| Compound | System | Functional | Remark | log10 of the net turnover frequency in s⁻¹ at 150 °C, neglecting competing reactions | log10 of the net turnover frequency in s⁻¹ at 250 °C, neglecting competing reactions | log10 of the net turnover frequency in s⁻¹ at 350 °C, neglecting competing reactions |
|---|---|---|---|---|---|---|
| a-HfO2 with an OH site density of 6.7 sites/nm² | reaction [C6H6N]* + GaCl3 → Cl* + [C6H6N]GaCl2 at a full inhibitor layer of aniline (bound by aniline + OH* → C6H6N* + H2O; 4.2 per nm²), 1.19 nm² slab cell, gas phase at 10 Pa | transition-state theory on HSE06-D3(BJ)//r2SCAN+rVV10 | not checked against measurements; from a constrained structure, not a true saddle; in the adsorbed product the ligand only bridges to the surface; one patch of a glass that a learned potential made; the top may be a constrained point on the way into the layer; with estimated vibrations | -0.2 | -0.4 | -0.5 |